Computed values

Nb2Ir2GaSb [I-42d], Sn_Sb center
functional: r²SCAN with HSE06 band edges
acceptor ionization energy (-/0): 0.01 eV
E_CBM - E(-/0): 0.97 eV

tristrontium tungstate [R-3], Nb_W center, 3b site (0, 0, 0.5)
functional: r²SCAN with HSE06 band edges
E(0/+) - E_VBM: 0.94 eV
donor ionization energy (0/+): 3.79 eV
acceptor ionization energy (-/0): 1.10 eV
E_CBM - E(-/0): 3.63 eV

α-calcium silicon nitride, Al_Si center, 8c (0.18, 0.23, 0.44)
functional: r²SCAN with HSE06 band edges
remark: further charges may be stable
acceptor ionization energy (-/0): 0.66 eV
E_CBM - E(-/0): 4.08 eV

zinc-blende magnesium sulfide, S_i center
functional: r²SCAN with HSE06 band edges
E(+/2+) - E_VBM: 0.85 eV
E_CBM - E(+/2+): 3.67 eV
E(0/+) - E_VBM: 0.87 eV
donor ionization energy (0/+): 3.65 eV
E(2-/0) - E_VBM: 3.87 eV
E_CBM - E(2-/0): 0.66 eV

ordered Ga0.2Al0.8Sb [Imm2], Mg_Al center, Wyck. 4d, x/a = 0, y/b = 0.2, z/c = 0.0
functional: HSE
acceptor ionization energy (-/0): 0.03 eV
E_CBM - E(-/0): 1.57 eV

Sr2MgMoO6 [I4/m], Nb on Mo's site
functional: r²SCAN with HSE06 band edges
acceptor ionization energy (-/0): 0.91 eV
E_CBM - E(-/0): 2.64 eV

RuIn3 [P42/mnm], H_i center
functional: r²SCAN with HSE06 band edges
E(0/+) - E_VBM: 0.55 eV
donor ionization energy (0/+): 0.02 eV

Sb2TeSe2 [R-3m], V_Se center
functional: DD-RSH-CAM
remark: further charges may be stable
E(0/2+) - E_VBM: 0.47 eV
E_CBM - E(0/2+): 0.13 eV

IGZO [P2/m], nearest-neighbor N_O–V_In pair, modeled as an ordered alloy
functional: r²SCAN
remark: N_O–v_In(+2) may not be converged
E(+/2+) - E_VBM: 1.18 eV

Tl2SiS3 [P-1], Si_S center, 2i site at (0.48, 0.75, 1.0)
functional: HSE
E(0/2+) - E_VBM: 0.81 eV
E_CBM - E(0/2+): 1.83 eV
acceptor ionization energy (-/0): 1.60 eV
E_CBM - E(-/0): 1.04 eV
E(2-/-) - E_VBM: 1.82 eV
E_CBM - E(2-/-): 0.82 eV

ordered Ga0.8Al0.2Sb [R3m], V_Sb center, at (0, 0, 0.25), Wyckoff 3a
functional: HSE
E(-/+) - E_VBM: 0.47 eV
E_CBM - E(-/+): 0.50 eV
E(2-/-) - E_VBM: 0.49 eV
E_CBM - E(2-/-): 0.47 eV
E(3-/2-) - E_VBM: 0.51 eV
E_CBM - E(3-/2-): 0.46 eV

hexagonal La2O3 [P-3m1], C on O's site, site 1a at 0 0 0
functional: DD-RSH-CAM
remark: further charges may be stable
E(2+/4+) - E_VBM: 3.37 eV
E_CBM - E(2+/4+): 2.95 eV
E(0/2+) - E_VBM: 3.76 eV
E_CBM - E(0/2+): 2.57 eV
acceptor ionization energy (-/0): 3.87 eV
E_CBM - E(-/0): 2.46 eV